First-principles data

Within DFT (r2SCAN), interstitial carbon paired with off-centre substitutional fluorine on the molybdenum site in Mo (Im-3m) (108-site supercell, C–F distance 2.51 Å, no shared host neighbors, C coordinated by 5 Mo and F by 5 Mo) is found to have a change in relaxation volume upon pair formation of -5.0 Å3, a maximum host-atom displacement of 0.28 Å, a q_Bader(C) of -1.29 e, a shortest carbon-molybdenum distance of 2.09 Å, a q_Bader(F) of -0.79 e and a shortest fluorine-molybdenum distance of 2.12 Å.